* SnGeO4 (P-421m, #113), (001) surface, 18.3 Å thick layer: DFT-r2SCAN (remark: doubtful: it includes the strain energy of another functional's geometry) surface energy per unit area 2.62 J m⁻²
* HfNiSi4 (R-3m), (11-20) surface, 3.7 Å film: PET-OMAD-S (machine-learned potential) surface energy per unit area 1.63 J m⁻²
* AuCu4 (R-3m, #166), (10-11) surface, 4.6 Å thick layer: EAM (force field) surface energy per unit area 1.45 J m⁻²; vs observed: Cu0.8Au0.2 (alloy): mean surface energy = 1.16 J/m² (1123 K)
* zirconium sulfocarbide MAX phase, (11-20) surface, 8.6 Å thick layer: r2SCAN+rVV10 (remark: doubtful: it includes the strain energy of another functional's geometry) surface energy per unit area 2.59 J m⁻²
* W (Im-3m), (110) surface, 4.5 Å film: MEAM (force field) surface energy per unit area 3.34 J m⁻²; vs observed: W (Im-3m): mean surface energy = 2.9 J/m² (crystal-vapour)
* MgZnO2 (P4/mmm), (110) surface, 8.5 Å film: MACE-MPA-0+D3(BJ) (machine-learned potential) surface energy per unit area 1.10 J m⁻²
* FeCoB2 (Pmn21, #31), (100) surface, 9.0 Å thick layer: PET-OMat-S (machine-learned potential) surface energy per unit area 2.98 J m⁻²
* KScBr4 (Cmmm), (010) surface, 21.2 Å film: DFT-PBEsol surface energy per unit area 0.05 J m⁻²
* In3P2As (P3m1, #156), (11-20) surface, 6.3 Å thick layer: DFT-PBEsol surface energy per unit area 0.67 J m⁻²
* Ru2FeSn (Fm-3m), (110) surface, 6.5 Å film: DFT-PBEsol surface energy per unit area 2.05 J m⁻²
* RuCoSi2 (P21, #4), (001) surface, 9.1 Å thick layer: DFT-PBEsol surface energy per unit area 2.09 J m⁻²
* MnP-type nickel monosilicide, (001) surface, 5.6 Å thick layer: DFT-r2SCAN surface energy per unit area 2.08 J m⁻²
* alpha-gallium sesquioxide (R-3c, #167), (0001) surface, 9.1 Å thick layer: DFT-PBE surface energy per unit area 0.90 J m⁻²
* epsilon-iron monosilicide (P213, #198), (001) surface, 6.6 Å thick layer: LAK (remark: doubtful: it includes the strain energy of another functional's geometry) surface energy per unit area 2.62 J m⁻²
* lanthanum aluminium oxide (I4/mcm, #140), (100) surface, 8.1 Å thick layer: SevenNet-0 (machine-learned potential) surface energy per unit area 1.18 J m⁻²
* La4N2Se3 (Pnnm, #58), (100) surface, 7.2 Å thick layer: r2SCAN+SOC (remark: doubtful: it includes the strain energy of another functional's geometry) surface energy per unit area 0.70 J m⁻²
* Ga2BSbAs2 (P3m1), (11-20) surface, 7.8 Å film: DFT-PBEsol surface energy per unit area 0.72 J m⁻²
* CrN (P-6m2), (11-20) surface, 9.4 Å film: r2SCAN+rVV10 (remark: doubtful: it includes the strain energy of another functional's geometry) surface energy per unit area 3.14 J m⁻²
* HfTiGeSi3 (C2), (100) surface, 6.4 Å film: DFT-r2SCAN surface energy per unit area 1.75 J m⁻²
* α-tungstia (P4/ncc, #130), (100) surface, 7.9 Å thick layer: DFT-PBE (remark: doubtful: it includes the strain energy of another functional's geometry) surface energy per unit area 0.84 J m⁻²
* ZnSnBi2 (R3m), (11-20) surface, 9.4 Å film: DFT-PBE surface energy per unit area 0.34 J m⁻²
* yttrium hypocarbide electride (R-3m, #166), (11-20) surface, 3.6 Å thick layer: DFT-PBE surface energy per unit area 1.09 J m⁻²
* reidite (zirconium(IV) silicate) (I41/a, #88), (001) surface, 8.0 Å thick layer: DFT-PBE surface energy per unit area 0.84 J m⁻²
* iron tetraboride (Pnnm, #58), (010) surface, 10.5 Å thick layer: DFT (LDA) (remark: doubtful: it includes the strain energy of another functional's geometry) surface energy per unit area 4.25 J m⁻²